{"formula": "bare C54-phase TiSi₂(001)", "case": "C atom (bonded to 3 H and C) of intact adsorbed EtSH, 0.64 nm⁻² coverage", "xc": "r2SCAN ΔSCF on r2SCAN+rVV10 geometries", "remark": "not checked against measurements; the thin slab distorts; the surface is metastable, as it has a lower form", "initial-state part of the C 1s shift (relative to C bonded to 3 H and C in gaseous EtSH, after adding the adsorbate-free surface's work function) [eV]": 0.67}
{"formula": "O vacancy in a stack of amorphous HfO2 and amorphous SiO2 between TiN(001) electrodes with 1.7 more O per nm²", "case": "z = 2.0 Å from the electrode's outer plane, interface 2 (with amorphous SiO₂), 1 Si + 1 Ti coordination, 8.6×10¹³ cm⁻²", "xc": "r2SCAN", "remark": "one site in one model; not checked against measurements", "defect formation energy for electrons exchanged with the electrode Fermi level, with respect to O₂ molecules [eV]": 5.69, "E_scav(O), this site → interstitial in the electrode interior (negative = exothermic) [eV]": 7.22, "energy to transfer this site's O onto an already vacant N site of the electrode (negative if energetically favourable) [eV]": 1.11, "reaction energy for moving this site's oxygen atom to the nearer interface (negative = exothermic) [eV]": 3.14}
{"formula": "As_In defect in a free-standing InSe monolayer", "xc": "HSE06", "remark": "such sites, shapes and spins missed their lab check", "M_tot (spin only, q = 0) [μ_B]": 0.0, "minimum As–Se distance for defect charge 0 [angstrom]": 2.43, "Bader charge of the As atom in charge state 0 [e]": 0.24, "M_tot (spin only, q = -1) [μ_B]": 1, "minimum As–Se distance for defect charge -1 [angstrom]": 2.42, "Bader charge of the As atom in charge state -1 [e]": 0.01}
{"formula": "an isolated pair of neutral He atoms", "case": "lowest electronic state found, spin-unrestricted", "xc": "scalar-relativistic r2SCAN", "remark": "spin-contaminated, so the true ground state's may differ", "net number of unpaired spins at a separation of 0.1 Å": 0.00, "net number of unpaired spins at a separation of 0.125 Å": 0.00, "net number of unpaired spins at a separation of 0.15 Å": 0.00, "net number of unpaired spins at a separation of 0.2 Å": 0.00, "net number of unpaired spins at a separation of 0.35 Å": 0.00}
{"formula": "SiHF₂Br → SiHFBr + F (gas phase)", "xc": "CCSD(T)//ωB97X-D3(BJ)", "remark": "not checked against measurements", "BDE(0 K) [eV]": 6.82}
{"formula": "adsorbed aluminum cluster of 5 atoms on the clean Ti-terminated TiN(111) surface", "case": "most stable structure located, not reacted with the substrate", "xc": "PBEsol", "remark": "the same calculation in r2SCAN+rVV10 missed its lab check; includes a change of the slab's own moment; a larger cell may hold a lower, longer shape; the program warned about an electronic state; the slab's magnetism may be an artefact", "energy to remove one atom from the cluster as an isolated adatom [eV]": 1.01}
{"formula": "low-density amorphous InGaZnO₄ (5.53 g/cm³)", "case": "In atom (bonded to 4 O; 3.59 Å from the defect) at interstitial H (charge -1; as H on metal; nearest metals In at 1.8 Å, In at 2.3 Å, Ga at 3.2 Å, Zn at 3.5 Å and Ga at 3.5 Å)", "xc": "r2SCAN", "remark": "not checked against measurements; a learned potential made the glass; usually not the lowest form at this charge; without the cell's charged background, about 0.2 eV higher per unit of positive charge; with the core hole its sign may differ", "initial-state In 1s core-level shift (CLS) from the mean In binding energy in the defect-free film [eV]": -0.30, "In 1s BE shift (initial state only, same atom, defective minus pristine) [eV]": -0.04}
{"formula": "coherently strained Zr on W(100)", "case": "2-ML overlayer", "xc": "r2SCAN+rVV10", "remark": "the slab's magnetism may be an artefact", "work function, φ [eV]": 4.10, "nearest-neighbor distance from the first layer to substrate W [angstrom]": 2.91, "atoms-in-molecules (AIM) charge per atom of the first layer [e]": 0.90, "surface-layer spin moment per atom, magnitude, from Hirshfeld analysis [μ_B]": 0.61, "top-layer d-band centroid relative to the Fermi energy [eV]": 1.57}
{"formula": "bare α-Al2O3(0001)", "case": "reaction AlCl3(CO)* + CO(g) → AlCl3(CO)2* at a top Al atom (originally bonded to 3 O), 1.37 nm² cell", "xc": "RPBE//r2SCAN+rVV10", "remark": "not checked against measurements; a state may be metastable; the last uptake includes an O atom's return to its site", "ligand uptake energy (negative = exothermic) [eV]": 0.83}
{"formula": "Cd + Cd system (two neutral atoms in free space)", "case": "most stable electronic state found within the spin-unrestricted approach", "xc": "scalar-relativistic r2SCAN", "expectation value of the S² operator with the atoms 1.4 Å apart": 2.01, "expectation value of the S² operator with the atoms 1.5 Å apart": 2.01, "expectation value of the S² operator with the atoms 1.6 Å apart": 0.00, "expectation value of the S² operator with the atoms 1.8 Å apart": 0.00, "expectation value of the S² operator with the atoms 2 Å apart": 0.00, "expectation value of the S² operator with the atoms 2.2 Å apart": 0.00}
{"formula": "amorphous Ga-Zn oxide (Ga:Zn = 1:5)", "case": "Ga atom (bonded to 4 O at 1.77 to 1.93 Å), defect-free, quenched sample 2", "xc": "HSE06 on r2SCAN geometries", "remark": "such values missed their lab check; a learned potential made the glass; the sign means little, as η is near 1", "⁷¹Ga NMR quadrupolar coupling parameter C_Q [MHz]": 29.3}
{"formula": "Mo", "sg": "Im3̄m", "case": "Mo divacancy", "xc": "PBEsol", "remark": "not checked against measurements", "pairing energy for 2 × Mo vacancy (energy released on pairing) [eV]": 0.06}
{"formula": "SiO₂(101) (α-cristobalite, OCH₃ coverage 4.9 nm⁻²)", "case": "reaction OMe* + aniline → NHPh* + MeOH, 1.63 nm² supercell, gas pressure 10 Pa", "xc": "transition-state theory on optB88-vdW//r2SCAN+rVV10", "remark": "not checked against measurements", "log10 of the desorption rate constant of the gaseous product in s⁻¹ at 250 °C": 12.9}
{"formula": "gas-phase dissociative electron attachment e⁻ + GaMeF → GaMe + F⁻", "xc": "CCSD(T)//ωB97X-D3(BJ)", "remark": "not checked against measurements", "minimum energy thermochemically required for the reaction at 0 K [eV]": 0.66}
{"formula": "a-GaZnO (Ga:Zn = 5:1)", "case": "Ga atom (bonded to 4 O; 3.42 Å from the defect) at an O vacancy holding one H (charge -1; as H on metal; the missing O was bonded to 3 Ga; nearest metals Ga at 1.3 Å, Ga at 2.0 Å, Ga at 2.4 Å, Ga at 3.0 Å and Ga at 3.5 Å)", "xc": "HSE06 on r2SCAN geometries", "remark": "such values missed their lab check; a learned potential made the glass; metals trap two of the electrons, and in HSE06 such forms are almost never as stable as charge +1", "⁷¹Ga NMR quadrupolar coupling parameter C_Q [MHz]": 43.1}
{"formula": "isolated neutral Be–Ar atom pair", "case": "zero of energy at infinitely separated atoms, lowest electronic state obtained", "xc": "scalar-relativistic LDA", "remark": "not checked against measurements", "pair interaction energy at an interatomic distance of 0.7 Å [eV]": 96.49, "pair interaction energy at an interatomic distance of 0.8 Å [eV]": 65.04, "pair interaction energy at an interatomic distance of 0.9 Å [eV]": 43.05, "pair interaction energy at an interatomic distance of 1 Å [eV]": 28.05, "pair interaction energy at an interatomic distance of 1.1 Å [eV]": 18.19, "pair interaction energy at an interatomic distance of 1.2 Å [eV]": 11.86}
{"formula": "H₂(ads) on (Al,Ni)-terminated NiAl(110) with O preadsorbed at 8.5 nm⁻²", "case": "lateral cell area: 0.94 nm²", "xc": "RPBE//rev-vdW-DF2", "remark": "the same calculation in rev-vdW-DF2 missed its lab check on clean surfaces", "Ead (negative = bound) [eV]": 0.03, "ΔΔE_ads vs. clean surface (positive = weaker binding) [eV]": 0.02}
{"formula": "one Cs atom on free-standing monolayer 1H-MoS2 with a vacancy of one Mo and all its six S neighbours", "xc": "rev-vdW-DF2 on r2SCAN+rVV10 geometries", "remark": "the same calculation in r2SCAN+rVV10 missed its lab check; the empty opening is metastable", "binding energy at the most stable site, relative to the free atom (positive = bound) [eV]": 3.51, "relative energy of the permeation transition state (reference: isolated atom) [eV]": -2.10, "energy of the most strongly bound site measured from the adatom state on the pristine sheet [eV]": -1.67, "relative energy of the pass-through transition state (zero: adatom on pristine sheet) [eV]": -0.25}
{"formula": "In-Ga-Zn oxide (amorphous, 1:2:1 metal atomic ratio)", "case": "Ga atom (bonded to 4 O; 2.60 Å from the defect) at an O vacancy (charge +2; the missing O was bonded to 2 Ga and 1 Zn; nearest metals Zn at 2.2 Å, Ga at 2.3 Å, Ga at 2.6 Å, Zn at 3.3 Å and Zn at 3.5 Å)", "xc": "r2SCAN", "remark": "such values missed their lab check; a learned potential made the glass", "⁷¹Ga NMR quadrupolar coupling parameter C_Q [MHz]": 30.5, "electric field gradient asymmetry parameter": 0.34}
{"formula": "amorphous Si3N4 with 4.3 NH2 and 4.3 NH per nm²", "case": "surface Si atom (bonded to 4 N; 3.6 Å below the adsorbate-free surface's top heavy atom) beside intact adsorbed ZrCp(NMe2)3, coverage 0.86 per nm²", "xc": "r2SCAN ΔSCF on r2SCAN+rVV10 geometries", "remark": "its lab check passed, but had no case like this; one small patch, and a learned potential made the glass; the surface is metastable, as it has a lower form; partly dissociated, with a bond stretched by over 18%; a bond of the surface opens", "Si 2p3/2 XPS peak position on a binding-energy scale zeroed at the adsorbate-free surface's vacuum level and calibrated with one measured line [eV]": 105.28, "Si 2p3/2 BE shift from the substrate signal [eV]": 0.05, "ΔBE_initial(Si 2p3/2) vs. substrate peak [eV]": 0.11, "Si 2p3/2 final-state shift vs. the substrate line [eV]": -0.06}
{"formula": "the aqueous cleavage of the Si-Si bond of Si(SiH3)(PH2)(OH)-SiH3 (a cluster model of silicon with phosphorus) by OH⁻", "case": "3 further explicit waters, etchant at 1 mol/L, associative path", "xc": "DLPNO-CCSD(T)/CBS//B3LYP-D4 plus ωB97M-V/SMD solvation", "remark": "this method missed its lab check", "maximum Gibbs energy rise from the reactants or any minimum to a later transition state at 25 °C [kJ/mol]": 68.6, "log10 of the reaction rate per bond in 1/s from the Eyring equation at 25 °C with 1 M etchant": 0.8}
{"formula": "amorphous In-Ga-Zn oxide (In:Ga:Zn = 1:3:6)", "case": "O atom (bonded to 1 In, 1 Ga and 1 Zn; 3.39 Å from the defect) at interstitial H (charge -1; as H on metal; nearest metals Ga at 1.7 Å, Zn at 1.8 Å, Ga at 2.2 Å, Ga at 2.6 Å and In at 3.5 Å)", "xc": "LAK on r2SCAN geometries", "remark": "such values missed their lab check; a learned potential made the glass; usually not the lowest form at this charge", "¹⁷O NMR quadrupolar coupling parameter C_Q [MHz]": 4.16}
{"formula": "CH3CHCH2 adsorbed on W(110)", "xc": "optB88-vdW//rev-vdW-DF2", "remark": "the same calculation in rev-vdW-DF2 missed its lab check", "Ead (negative = bound) [eV]": -1.68, "formation energy (reference species: CH₄(g), H₂(g)) [eV]": 1.12}
{"formula": "Ta impurity replacing Zr at the 180° DW on (010) in the polar o-phase (Pca2_1) of ZrO₂", "case": "tetragonal mode in antiphase across the wall, in-register polar layers (Pbca-like), +1 charge state, defect position (0, 0, 0) in nonpolar parent cell units, one defect every 54 Å² of wall", "xc": "HSE06 on r2SCAN+rVV10 geometries", "remark": "not checked against measurements; uncorrected for its images' field, which can attract the wall", "trapping energy of the defect at the domain wall, positive if attractive [eV]": -0.006, "magnitude of the defect energy difference between the two domains [eV]": 0.002}